r²SCAN+rVV10 predicts that tetragonal BaTiO<sub>3</sub> (001) (space group P4mm) grown on SrO-terminated SrRuO<sub>3</sub>(001) and capped by SrO-terminated SrMoO<sub>3</sub>(001), in short circuit (17 cation planes thick, ending in TiO2, cubic perovskite SrRuO3 and cubic perovskite SrMoO3 strained to fit the film, abrupt single-domain model, polarized away from the top interface, reached by spontaneous reversal from the opposite polarity, at the interface that the polarization points toward) (remark: not checked against measurements) has an areal density of Ti(film)–Sr(electrode) contacts of 25.4 per nm², a shortest distance from a film titanium atom to an electrode strontium atom of 3.41 Å, an average Ti(film)–Sr(electrode) contact distance of 3.41 Å, an areal density of Ba(film)–Sr(electrode) contacts of 6.4 per nm², a shortest distance from a film barium atom to an electrode strontium atom of 3.99 Å and an average Ba(film)–Sr(electrode) contact distance of 3.99 Å.